Computed values

Q: What does r2SCAN meta-GGA give for Eu2 N3 Si1 (Cmce)?
A: The imaginary part of the dielectric constant due to interband transitions at 0.5 eV is 8.2, the imaginary part of the dielectric constant due to interband transitions at 0.75 eV is 3.6, the imaginary part of the dielectric constant due to interband transitions at 1 eV is 0.84, the imaginary part of the dielectric constant due to interband transitions at 1.25 eV is 0.11, the imaginary part of the dielectric constant due to interband transitions at 1.5 eV is 0.93 and the imaginary part of the dielectric constant due to interband transitions at 2 eV is 3.0.

Q: What does r2SCAN meta-GGA give for Au6 Ba1 Ca5 (P2/m)?
A: The imaginary part of the dielectric constant due to interband transitions at 0.5 eV is 69, the imaginary part of the dielectric constant due to interband transitions at 0.75 eV is 22, the imaginary part of the dielectric constant due to interband transitions at 1 eV is 9.0, the imaginary part of the dielectric constant due to interband transitions at 1.25 eV is 5.8, the imaginary part of the dielectric constant due to interband transitions at 1.5 eV is 4.8 and the imaginary part of the dielectric constant due to interband transitions at 2 eV is 4.1.

Task: estimate the r2SCAN meta-GGA result for β-Hf.
Answer: imaginary part of the dielectric constant due to interband transitions at 0.5 eV 78, imaginary part of the dielectric constant due to interband transitions at 0.75 eV 20, imaginary part of the dielectric constant due to interband transitions at 1 eV 7.9, imaginary part of the dielectric constant due to interband transitions at 1.25 eV 5.9, imaginary part of the dielectric constant due to interband transitions at 1.5 eV 5.4 and imaginary part of the dielectric constant due to interband transitions at 2 eV 5.1

Task: estimate the r2SCAN meta-GGA result for BaPt2GaSi (P4/nmm).
Answer: imaginary part of the dielectric constant due to interband transitions at 3 eV 5.7 and imaginary part of the dielectric constant due to interband transitions at 5 eV 6.2

Q: What does r2SCAN meta-GGA give for Ir1 Pt2 Rh1 (R3m)?
A: The imaginary part of the dielectric constant due to interband transitions at 0.5 eV is 200, the imaginary part of the dielectric constant due to interband transitions at 0.75 eV is 125, the imaginary part of the dielectric constant due to interband transitions at 1 eV is 76, the imaginary part of the dielectric constant due to interband transitions at 1.25 eV is 46, the imaginary part of the dielectric constant due to interband transitions at 1.5 eV is 33 and the imaginary part of the dielectric constant due to interband transitions at 2 eV is 28.

Task: estimate the r2SCAN meta-GGA result for VMo4 (C2/m).
Answer: imaginary part of the dielectric constant due to interband transitions at 0.5 eV 40, imaginary part of the dielectric constant due to interband transitions at 0.75 eV 30, imaginary part of the dielectric constant due to interband transitions at 1 eV 40, imaginary part of the dielectric constant due to interband transitions at 1.25 eV 37, imaginary part of the dielectric constant due to interband transitions at 1.5 eV 35 and imaginary part of the dielectric constant due to interband transitions at 2 eV 28

Q: What does r2SCAN meta-GGA give for Ag2 Ba2 In1 (C2/m)?
A: The imaginary part of the dielectric constant due to interband transitions at 0.5 eV is 51, the imaginary part of the dielectric constant due to interband transitions at 0.75 eV is 37, the imaginary part of the dielectric constant due to interband transitions at 1 eV is 30, the imaginary part of the dielectric constant due to interband transitions at 1.25 eV is 27, the imaginary part of the dielectric constant due to interband transitions at 1.5 eV is 21 and the imaginary part of the dielectric constant due to interband transitions at 2 eV is 14.

Task: estimate the r2SCAN meta-GGA result for Pd6 Pt1 W1 (Amm2).
Answer: imaginary part of the dielectric constant due to interband transitions at 0.5 eV 152, imaginary part of the dielectric constant due to interband transitions at 0.75 eV 101, imaginary part of the dielectric constant due to interband transitions at 1 eV 71, imaginary part of the dielectric constant due to interband transitions at 1.25 eV 43, imaginary part of the dielectric constant due to interband transitions at 1.5 eV 34 and imaginary part of the dielectric constant due to interband transitions at 2 eV 29